AgCo3Cu3 (11-20) surface (R3m), 6.4 Å thick film by DFT (r2SCAN) => net spin moment 0.81 μ_B/atom
scheelite CeNbO4 (001) surface, 5.6 Å thick film by hybrid DFT (HSE06) => net spin moment 0.17 μ_B/atom
Cl6Cs2NaTi, (110) film, approximately 11 Å thick, with I on the outermost Cl sites by SOGGA => net spin moment 0.10 μ_B/atom
Ag3Ti2 (P4/nmm) by DFT (r2SCAN) => net spin moment 0.14 μ_B/atom
Ag4CoSc5 (110) surface (P4/mmm), 9.2 Å thick film by hybrid DFT (HSE06) => net spin moment 0.05 μ_B/atom
GeMn (10-10) surface (P6/mmm), 15.9 Å thick film by hybrid DFT (HSE06) => net spin moment 1.51 μ_B/atom
InPd2Pu2 (P4/mbm) by LDA+SOC (remark: not the ground state) => net spin moment 1.87 μ_B/atom
Fe4NiPd4 (I4/mmm) by r2SCAN+rVV10 => net spin moment 1.61 μ_B/atom